{"compound": "AlFeMnMo", "space_group": "F-43m", "method": "r2SCAN+SOC", "mean density of states in a window of roughly ±0.2 eV centred on E_F [states/eV per atom]": 0.269}
{"compound": "GaAlHf6N2", "space_group": "Amm2", "system": "uniaxial [001] strain of +1.6%, laterally clamped", "method": "PBEsol", "mean density of states in a window of roughly ±0.2 eV centred on E_F [states/eV per atom]": 0.472, "strain energy E_s [meV atom⁻¹]": 2.898, "σ (uniaxial, tension positive) [GPa]": 3.603}
{"compound": "TiMoTaC3", "space_group": "P3m1", "method": "PBEsol", "mean density of states in a window of roughly ±0.2 eV centred on E_F [states/eV per atom]": 0.392}
{"compound": "Al4Ni2CoPt", "space_group": "Amm2", "method": "TM", "mean density of states in a window of roughly ±0.2 eV centred on E_F [states/eV per atom]": 0.464, "near-E_F spin polarization [%]": -17.65, "largest local magnetic moment (spin contribution) [Bohr magnetons]": 0.837}
{"compound": "CuO", "space_group": "R3m", "method": "WC", "mean density of states in a window of roughly ±0.2 eV centred on E_F [states/eV per atom]": 1.156}
{"compound": "Cr2WV2", "space_group": "R-3m", "method": "r²SCAN", "mean density of states in a window of roughly ±0.2 eV centred on E_F [states/eV per atom]": 0.558}
{"compound": "In2Pd5Mg", "space_group": "I4/mmm", "method": "HSE06", "mean density of states in a window of roughly ±0.2 eV centred on E_F [states/eV per atom]": 0.267}
{"compound": "HfTi2PbO6", "space_group": "Fm-3m", "system": "under an applied pressure of 8 GPa", "method": "PBEsol+SOC", "remark": "doubtful", "mean density of states in a window of roughly ±0.2 eV centred on E_F [states/eV per atom]": 0.466, "largest local magnetic moment (spin contribution) [Bohr magnetons]": 0.591}
{"compound": "Ag3Cu3Ga2", "space_group": "Pmmm", "method": "LDA", "mean density of states in a window of roughly ±0.2 eV centred on E_F [states/eV per atom]": 0.290}
{"compound": "Ta3W2Mo3", "space_group": "Immm", "system": "+2.4% uniaxial strain along [010]", "method": "PBEsol", "mean density of states in a window of roughly ±0.2 eV centred on E_F [states/eV per atom]": 0.469, "strain energy E_s [meV atom⁻¹]": 8.211, "σ (uniaxial, tension positive) [GPa]": 6.654}
{"compound": "Pd5Pt4", "space_group": "I4/mmm", "system": "under an applied pressure of 2 GPa", "method": "PBEsol", "mean density of states in a window of roughly ±0.2 eV centred on E_F [states/eV per atom]": 1.337}
{"compound": "Mg6FeGe2", "space_group": "P-62m", "system": "under biaxial strain of -4.5% in the (11-20) plane, other dimensions fixed", "method": "HSE03", "mean density of states in a window of roughly ±0.2 eV centred on E_F [states/eV per atom]": 0.276, "near-E_F spin polarization [%]": -19.20, "largest local magnetic moment (spin contribution) [Bohr magnetons]": 3.000}
{"compound": "NiMn5", "space_group": "P-62m", "method": "HSE06", "mean density of states in a window of roughly ±0.2 eV centred on E_F [states/eV per atom]": 0.825, "elastic modulus C11 [GPa]": 358.5, "elastic modulus C12 [GPa]": 358.9, "elastic modulus C13 [GPa]": 221.9, "elastic modulus C33 [GPa]": 545.8, "elastic modulus C44 [GPa]": 101.4}
{"compound": "Au2TiHf", "space_group": "C2/m", "system": "[100] axis strained uniaxially by +2.4%", "method": "r²SCAN", "mean density of states in a window of roughly ±0.2 eV centred on E_F [states/eV per atom]": 0.470, "near-E_F spin polarization [%]": 18.24, "largest local magnetic moment (spin contribution) [Bohr magnetons]": 1.234, "strain energy E_s [meV atom⁻¹]": 5.631, "σ (uniaxial, tension positive) [GPa]": 4.201}
{"compound": "GaZn2AlNi3", "space_group": "C2/m", "method": "mBEEF", "mean density of states in a window of roughly ±0.2 eV centred on E_F [states/eV per atom]": 0.496}
{"compound": "Ag3Pt", "space_group": "I4/mmm", "system": "constrained to the PtZn3 lattice", "method": "BLYP", "mean density of states in a window of roughly ±0.2 eV centred on E_F [states/eV per atom]": 0.283, "average v_F [10⁵ m/s]": 9.247}
{"compound": "CaFeSi2", "space_group": "Cmcm", "system": "on the lattice of CaFeGe2", "method": "PBEsol", "mean density of states in a window of roughly ±0.2 eV centred on E_F [states/eV per atom]": 0.814, "largest local magnetic moment (spin contribution) [Bohr magnetons]": 1.162}
{"compound": "Al2RuSr", "space_group": "Cmcm", "system": "constrained to the SrNiAl2 lattice", "method": "PBEsol", "mean density of states in a window of roughly ±0.2 eV centred on E_F [states/eV per atom]": 0.597}
{"compound": "V2FeS6", "space_group": "C2/m", "system": "[010] axis strained uniaxially by +1%", "method": "optB88-vdW", "mean density of states in a window of roughly ±0.2 eV centred on E_F [states/eV per atom]": 0.417}
{"compound": "In2BSbAs2", "space_group": "Imm2", "method": "LDA", "mean density of states in a window of roughly ±0.2 eV centred on E_F [states/eV per atom]": 0.122}
{"compound": "Al2AgCo", "space_group": "Fm-3m", "method": "AM05", "mean density of states in a window of roughly ±0.2 eV centred on E_F [states/eV per atom]": 0.570, "average v_F [10⁵ m/s]": 5.273}
{"compound": "PtHf3", "space_group": "Pm-3n", "method": "SCAN", "mean density of states in a window of roughly ±0.2 eV centred on E_F [states/eV per atom]": 1.078}
{"compound": "SnMoV2", "space_group": "Ama2", "method": "LAK", "remark": "doubtful: the average over energy may be far from the value at the Fermi level itself, and can even change the other way", "mean density of states in a window of roughly ±0.2 eV centred on E_F [states/eV per atom]": 0.441}
{"compound": "ZnTe", "space_group": "P63/mmc", "method": "HSE06", "mean density of states in a window of roughly ±0.2 eV centred on E_F [states/eV per atom]": 0.200, "average v_F [10⁵ m/s]": 5.304}
{"compound": "Lu2CS", "space_group": "R-3m", "method": "LDA", "mean density of states in a window of roughly ±0.2 eV centred on E_F [states/eV per atom]": 0.074}
{"compound": "AlMn3Te6", "space_group": "Pm", "system": "under an applied pressure of 1.5 GPa", "method": "r²SCAN", "mean density of states in a window of roughly ±0.2 eV centred on E_F [states/eV per atom]": 0.500, "near-E_F spin polarization [%]": 29.65, "largest local magnetic moment (spin contribution) [Bohr magnetons]": 3.804}
{"compound": "Zr4Ti2NbBi", "space_group": "Amm2", "method": "r2SCAN+SOC", "mean density of states in a window of roughly ±0.2 eV centred on E_F [states/eV per atom]": 1.043}
{"compound": "Al6Cu3Pt", "space_group": "P3m1", "method": "LDA", "mean density of states in a window of roughly ±0.2 eV centred on E_F [states/eV per atom]": 0.292}
{"compound": "BaNiCu2", "space_group": "R3m", "system": "+2% biaxial strain in the (0001) plane, other dimensions held", "method": "PBEsol", "mean density of states in a window of roughly ±0.2 eV centred on E_F [states/eV per atom]": 0.565, "average v_F [10⁵ m/s]": 4.904, "strain energy E_s [meV atom⁻¹]": 9.142, "average in-plane stress (tensile positive) [GPa]": 3.659}
{"compound": "CuIrTi2Hf2", "space_group": "P4/mmm", "system": "under biaxial strain of -3.6% in the (001) plane, other dimensions fixed", "method": "vdW-DF-C09", "mean density of states in a window of roughly ±0.2 eV centred on E_F [states/eV per atom]": 0.469}
{"compound": "V5Ge", "space_group": "Cmmm", "method": "r²SCAN", "mean density of states in a window of roughly ±0.2 eV centred on E_F [states/eV per atom]": 0.825}
{"compound": "HfCu", "space_group": "Pm-3m", "method": "WC", "mean density of states in a window of roughly ±0.2 eV centred on E_F [states/eV per atom]": 1.455, "average v_F [10⁵ m/s]": 2.632}